the gas-phase reaction AlCl2(OSiMe3) → AlCl2 + OSiMe3 was studied in a collision-limit estimate on PBE0-D3(BJ) (remark: not checked against measurements), where its upper limit of log10 k∞ (k∞ in s⁻¹) at 200 °C equals -38.9, its upper limit of log10 k∞ (k∞ in s⁻¹) at 300 °C equals -28.7 and its upper limit of log10 k∞ (k∞ in s⁻¹) at 400 °C equals -21.6. Within a collision-limit estimate on ωB97M-V//PBE0-D3(BJ), the gas-phase reaction SiF3(iPr-amd) → SiF3 + iPr-amd (iPr-amd: N,N'-diisopropylacetamidinato) (remark: not checked against measurements) is found to have an upper limit of log10 k∞ (k∞ in s⁻¹) at 200 °C of -31.7, an upper limit of log10 k∞ (k∞ in s⁻¹) at 300 °C of -22.6 and an upper limit of log10 k∞ (k∞ in s⁻¹) at 400 °C of -16.2. Within a collision-limit estimate on CCSD(T)//PBE0-D3(BJ), the gas-phase reaction SnCl2(SMe2) → SnCl2 + Me2S (remark: not checked against measurements) is found to have an upper limit of log10 k∞ (k∞ in s⁻¹) at 200 °C of 9.1, an upper limit of log10 k∞ (k∞ in s⁻¹) at 300 °C of 10.6 and an upper limit of log10 k∞ (k∞ in s⁻¹) at 400 °C of 11.7. Within a collision-limit estimate on ωB97M(2)//PBE0-D3(BJ), the gas-phase reaction Ga(SiH3)3 → Ga(SiH3)2 + SiH3 (remark: not checked against measurements) is found to have an upper limit of log10 k∞ (k∞ in s⁻¹) at 200 °C of -13.1, an upper limit of log10 k∞ (k∞ in s⁻¹) at 300 °C of -7.7 and an upper limit of log10 k∞ (k∞ in s⁻¹) at 400 °C of -3.9. the gas-phase reaction LaCl2(OEt) → LaCl2 + OEt was studied in a collision-limit estimate on CCSD(T)//PBE0-D3(BJ) (remark: not checked against measurements), where its upper limit of log10 k∞ (k∞ in s⁻¹) at 200 °C equals -35.4, its upper limit of log10 k∞ (k∞ in s⁻¹) at 300 °C equals -25.9 and its upper limit of log10 k∞ (k∞ in s⁻¹) at 400 °C equals -19.2. Within a collision-limit estimate on ωB97M(2)//PBE0-D3(BJ), the gas-phase reaction TiCl4(NMe3) → TiCl4 + NMe3 (remark: not checked against measurements) is found to have an upper limit of log10 k∞ (k∞ in s⁻¹) at 200 °C of 10.7, an upper limit of log10 k∞ (k∞ in s⁻¹) at 300 °C of 12.1 and an upper limit of log10 k∞ (k∞ in s⁻¹) at 400 °C of 13.1. Within a collision-limit estimate on CCSD(T)//PBE0-D3(BJ), the gas-phase reaction BMe2Br → BMe2 + Br (remark: not checked against measurements) is found to have an upper limit of log10 k∞ (k∞ in s⁻¹) at 200 °C of -32.1, an upper limit of log10 k∞ (k∞ in s⁻¹) at 300 °C of -23.5 and an upper limit of log10 k∞ (k∞ in s⁻¹) at 400 °C of -17.5. the gas-phase reaction WCl2(OiPr)4 → WCl(OiPr)4 + Cl was studied in a collision-limit estimate on r²SCAN-D4//PBE0-D3(BJ) (remark: not checked against measurements), where its upper limit of log10 k∞ (k∞ in s⁻¹) at 200 °C equals -21.9, its upper limit of log10 k∞ (k∞ in s⁻¹) at 300 °C equals -15.1 and its upper limit of log10 k∞ (k∞ in s⁻¹) at 400 °C equals -10.3. Within a collision-limit estimate on CCSD(T)//PBE0-D3(BJ), the gas-phase reaction BF2Cl → BFCl + F (remark: not checked against measurements) is found to have an upper limit of log10 k∞ (k∞ in s⁻¹) at 200 °C of -59.6, an upper limit of log10 k∞ (k∞ in s⁻¹) at 300 °C of -46.1 and an upper limit of log10 k∞ (k∞ in s⁻¹) at 400 °C of -36.7. the gas-phase reaction GaMe2(NEt2) → GaMe(NEt2) + Me was studied in a collision-limit estimate on ωB97M-V//PBE0-D3(BJ) (remark: not checked against measurements), where its upper limit of log10 k∞ (k∞ in s⁻¹) at 200 °C equals -17.2, its upper limit of log10 k∞ (k∞ in s⁻¹) at 300 °C equals -10.9 and its upper limit of log10 k∞ (k∞ in s⁻¹) at 400 °C equals -6.5. Within a collision-limit estimate on CCSD(T)//PBE0-D3(BJ), the gas-phase reaction PMe2(SiMe3) → PMe2 + SiMe3 (remark: not checked against measurements) is found to have an upper limit of log10 k∞ (k∞ in s⁻¹) at 200 °C of -13.8, an upper limit of log10 k∞ (k∞ in s⁻¹) at 300 °C of -8.1 and an upper limit of log10 k∞ (k∞ in s⁻¹) at 400 °C of -4.1. Within a collision-limit estimate on PBE0-D3(BJ), the gas-phase reaction [Ga(NH2)3]2 → 2 Ga(NH2)3 (remark: not checked against measurements) is found to have an upper limit of log10 k∞ (k∞ in s⁻¹) at 200 °C of 0.9, an upper limit of log10 k∞ (k∞ in s⁻¹) at 300 °C of 4.0 and an upper limit of log10 k∞ (k∞ in s⁻¹) at 400 °C of 6.3.